* Pb3Si3C4Ge2 (Cm): MS2 (remark: doubtful: it includes the strain energy of another functional's geometry) heat of formation 0.76 eV/atom
* HfZrS2Se2 (P2_1/m): MS1 (remark: doubtful: it includes the strain energy of another functional's geometry) heat of formation -1.51 eV/atom
* Zr2Pt2Te2SSe5 (Pm): vdW-DF-cx (remark: doubtful: it includes the strain energy of another functional's geometry) heat of formation -0.82 eV/atom
* Ga2SnI6 (R3), free-standing 2D crystal, number of layers: 1: rVV10 heat of formation -0.74 eV/atom